Simulation summary

Crystal  Space group  Functional  Result
HfRhPdCu  Pmmm  r²SCAN  reflectance (450 nm) 62 %; reflectance (550 nm) 61 %; reflectance (633 nm) 57 %; reflectance (650 nm) 57 %
Na3Mn2PuO6  C2/m  HSE06  computed band gap 1.9 eV